Simulation summary

| formula | space group | case | expt. | method | remark | result |
|---|---|---|---|---|---|---|
| HfTiZr2Si4O16 | C2 | neutral O vacancy (site 3 of 8), 24-atom cell | - | PBE0 | doubtful | computed largest E<sub>g</sub> near the Fermi energy 2.702 eV |
| Ba<sub>3</sub>Zn<sub>3</sub>As<sub>2</sub>TeO<sub>14</sub> | No. 150 | - | - | PBE+D3 | - | volume 15.8 Å3/atom |
| ordered Hf<sub>0.75</sub>Ti<sub>0.25</sub>N | No. 221 | zirconium-on-titanium substitution, 1 out of 4 | - | r²SCAN | - | N(E) within ~0.4 eV of E<sub>F</sub> 0.329 states/eV per atom |
| In-Al compound InAl<sub>6</sub> | No. 12 | (100) surface, 14.2 Å thick | - | PET-OMAD-S (machine-learned potential) | - | E<sub>surf</sub> 0.87 J m⁻² |
| ZnSnPAs (010) surface | No. 9 | 4.1 Å thick | - | HSE03 | - | ionization potential (IP) 5.55 eV |
| ordered Ga<sub>0.6</sub>Al<sub>0.4</sub>As | No. 8 | - | - | GFN1-xTB (tight binding) | - | volume 23.1 Å3/atom |
| GaAlB2N4 | P3m1 | O substituting for N (next to 1 B), 1 in 16 | - | LDA | - | substitution energy E<sub>sub</sub> -0.59 eV |
| ferroelectric lithium niobate (11-20) surface | - | 10.3 Å thick | bulk LiNbO3 (R3c): band gap = 4.19 eV (ultraviolet reflectivity) | HSE06@PBE | - | computed E<sub>gap</sub> 5.06 eV |